hafnium gallium silicide (Hf₄GaSi) (space group P4/mcc), (211) facet / r2SCAN / WF: 4.21 eV
rhodium telluride (Rh₃Te₂) (space group Cmcm) / r2SCAN / middle principal plasma frequency normalised by the highest: 0.65 / α_sol (flat surface): 41 % / visible light transmittance of a film 10 nm thick: 23 % / −ε1/ε2 at 633 nm: 0.01 / spectral reflectance at 633 nm: 54 % / 633 nm reflectivity contrast between light polarizations: 10 points